Lu3As2Bi (space group #164)
functional: r²SCAN
remark: without LO-TO splitting
ω_max(Γ): 193 cm⁻¹

Ag4Cu (space group #139)
functional: r²SCAN
wavenumber of the lowest-lying optical phonon at the Brillouin zone centre (negative if imaginary): 67.01 cm⁻¹